Q: What does HISS give for the H–vacancy complex (Hᵢ–V_O) in monoclinic gallium oxide (O site in a shell of 3 Ga, mean radius 1.91 Å, charge states +2 and +1 with net moments of 1 μB and 0 μB respectively, the +1 state being metastable) (remark: one charge is never the lowest (negative U); the pair isn't bound at some charges)?
A: The generalised configuration coordinate offset ΔQ between the +2 and +1 charge states is 3.78 amu^½ Å and the ΔR_max between charge states +2 and +1 is 0.33 Å.

Task: estimate the r2SCAN result for the Ta interstitial in baddeleyite-type hafnium oxide (spin-polarized, total moment 1 μB at charge state +2 and 0 μB at charge state +1).
Answer: generalised configuration coordinate offset ΔQ between the +2 and +1 charge states 2.48 amu^½ Å and ΔR_max between charge states +2 and +1 0.13 Å

Task: estimate the HSE06 result for Au on Si's site next to C on Si's site in diamond cubic Si [Fd-3m] (net spin 1 μB at charge 0 and 2 μB at charge -1) (remark: the spin is unsure).
Answer: generalised configuration coordinate offset ΔQ between the 0 and -1 charge states 1.50 amu^½ Å and ΔR_max between charge states 0 and -1 0.10 Å

Q: What does HISS give for the Fe interstitial in β-silicon nitride (spin-polarized, total moment 2 μB at charge state -2 and 1 μB at charge state -3) (remark: the same atoms are lower as another defect; may be a broken-symmetry spin state)?
A: The generalised configuration coordinate offset ΔQ between the -2 and -3 charge states is 2.59 amu^½ Å and the ΔR_max between charge states -2 and -3 is 0.26 Å.

Task: estimate the r2SCAN result for the N vacancy in wurtzite gallium nitride [P6₃mc, No. 186] (spin-polarized, total moment 0 μB at charge state +1 and 1 μB at charge state 0) (remark: one charge would lose its carrier to a band).
Answer: generalised configuration coordinate offset ΔQ between the +1 and 0 charge states 2.88 amu^½ Å and ΔR_max between charge states +1 and 0 0.15 Å

Q: What does HISS give for the vacancy–vacancy complex (V_C–V_C) in 4H-silicon carbide (both on k sites of C, spin moment 1 μB in charge state +1 and 0 μB in charge state 0)?
A: The generalised configuration coordinate offset ΔQ between the +1 and 0 charge states is 1.34 amu^½ Å and the ΔR_max between charge states +1 and 0 is 0.20 Å.

Task: estimate the DD-r²SCAN result for Be on Al's site next to a vacancy of Al in wurtzite AlN [P63mc] (net spin 2 μB at charge +2 and 1 μB at charge +1) (remark: the same atoms are lower as another defect).
Answer: generalised configuration coordinate offset ΔQ between the +2 and +1 charge states 1.14 amu^½ Å and ΔR_max between charge states +2 and +1 0.11 Å

Q: What does HISS give for a Hg substitutional on Zr in m-zirconia (spin-polarized, total moment 1 μB at charge state -1 and 0 μB at charge state -2) (remark: one charge is never the lowest (negative U))?
A: The generalised configuration coordinate offset ΔQ between the -1 and -2 charge states is 2.60 amu^½ Å and the ΔR_max between charge states -1 and -2 is 0.16 Å.

Q: What does r2SCAN give for the N vacancy in sinoite (disilicon dinitride oxide) (spin-polarized, total moment 0 μB at charge state +3 and 1 μB at charge state +2) (remark: the same atoms are lower as another defect; one charge is never the lowest (negative U))?
A: The generalised configuration coordinate offset ΔQ between the +3 and +2 charge states is 5.85 amu^½ Å and the ΔR_max between charge states +3 and +2 is 0.83 Å.

Q: What does DD-r²SCAN give for the vacancy–B complex (V_O–B_Si) in α-quartz silica (μ_tot(q = +1) = 0 μB, μ_tot(q = 0) = 1 μB, q = +1 in a metastable atomic configuration)?
A: The generalised configuration coordinate offset ΔQ between the +1 and 0 charge states is 3.58 amu^½ Å and the ΔR_max between charge states +1 and 0 is 0.58 Å.

Task: estimate the DD-r²SCAN result for a Fe substitutional in cubic diamond (carbon) (spin-polarized, total moment 0 μB at charge state 0 and 1 μB at charge state -1).
Answer: generalised configuration coordinate offset ΔQ between the 0 and -1 charge states 0.84 amu^½ Å and ΔR_max between charge states 0 and -1 0.11 Å

Q: What does HSE06 give for O interstitial near the amorphous HfO₂/amorphous In₃GaZn₂O₈ interface (1.8 Å into the amorphous In3GaZn2O8 from interface 1, bonded to 1 Hf + 1 O at charge +2, bonded to 1 Hf + 2 Zn at charge -2) (remark: one site in one model; the glass itself may hold the carrier; its depth differs with its charge; this method missed its lab check; includes rebonding)?
A: The mass-weighted structural difference between the equilibrium geometries in charge states +2 and 0 is 17.6 amu^½ Å.

Q: What does HSE06 give for Pt on Ga's site in InGaZnO4 [P2/m] (with its cations ordered, net spin 0 μB at charge +1 and 1 μB at charge 0)?
A: The generalised configuration coordinate offset ΔQ between the +1 and 0 charge states is 2.21 amu^½ Å and the ΔR_max between charge states +1 and 0 is 0.22 Å.

Q: What does r2SCAN give for Ni on Ga's site in zinc-blende GaAs [F-43m] (net spin 2 μB at charge -1 and 1 μB at charge -2) (remark: one charge would lose its carrier to a band)?
A: The generalised configuration coordinate offset ΔQ between the -1 and -2 charge states is 2.30 amu^½ Å and the ΔR_max between charge states -1 and -2 is 0.11 Å.

Q: What does HSE06 give for an O vacancy near the interface of orthorhombic Hf0.5Zr0.5O2(100) on amorphous SiO2 (1.8 Å into the orthorhombic Hf0.5Zr0.5O2 from interface 1, at a site bonded to 2 Hf + 1 Zr) (remark: one site in one model; this method missed its lab check; includes rebonding)?
A: The mass-weighted structural difference between the equilibrium geometries in charge states 0 and -2 is 6.8 amu^½ Å.

Q: What does r2SCAN give for the H interstitial in ordered Hf₀.₅Zr₀.₅O₂ [Pc, No. 7] (spin-polarized, total moment 0 μB at charge state +1 and 1 μB at charge state 0) (remark: one charge is never the lowest (negative U))?
A: The generalised configuration coordinate offset ΔQ between the +1 and 0 charge states is 1.94 amu^½ Å and the ΔR_max between charge states +1 and 0 is 0.43 Å.

Task: estimate the DD-r²SCAN result for interstitial O in alpha-Al2O3 [R-3c] (net spin 1 μB at charge +1 and 0 μB at charge 0).
Answer: generalised configuration coordinate offset ΔQ between the +1 and 0 charge states 3.95 amu^½ Å and ΔR_max between charge states +1 and 0 0.54 Å

Q: What does HSE06 give for a Ni substitutional on Si in zinc-blende Si₀.₅Ge₀.₅ (alloy with ordered site occupancy, spin-only moment 2 μ_B at charge state 0, 1 μ_B at charge state -1) (remark: the same atoms are lower as another defect; the spin is unsure)?
A: The generalised configuration coordinate offset ΔQ between the 0 and -1 charge states is 3.10 amu^½ Å and the ΔR_max between charge states 0 and -1 is 0.22 Å.

Task: estimate the HSE06 result for interstitial H near the interface of Si₃N₄ on the polar faces of Al₀.₂₅Ga₀.₇₅N (5.0 Å into the amorphous Si3N4 from interface 1, the metal face, (0001), of Al0.25Ga0.75N against Si3N4, bonded to 1 N at charge +1, bonded to 1 Si at charge -1) (remark: one site in one model; one charge is only metastable; its depth differs with its charge; this method missed its lab check; includes rebonding).
Answer: mass-weighted structural difference between the equilibrium geometries in charge states +1 and 0 6.1 amu^½ Å

Q: What does HISS give for Hg on Ge's site in diamond-cubic Ge [Fd-3m] (net spin 1 μB at charge -1 and 0 μB at charge -2)?
A: The generalised configuration coordinate offset ΔQ between the -1 and -2 charge states is 1.90 amu^½ Å and the ΔR_max between charge states -1 and -2 is 0.07 Å.